RPBE on rescaled r²SCAN geometries run on Ag (space group Fm-3m), free-standing 1.85 nm thick (100) film, 9 atomic layers, 300 K, current along [001] (remark: not checked against measurements) finished: ballistic Landauer conductance per unit width at μ − EF = -0.2 eV = 18.6 G₀/nm, ballistic Landauer conductance per unit width at μ − EF = -0.1 eV = 19.0 G₀/nm, ballistic Landauer conductance per unit width at μ − EF = +0.1 eV = 18.6 G₀/nm, ballistic Landauer conductance per unit width at μ − EF = +0.2 eV = 19.1 G₀/nm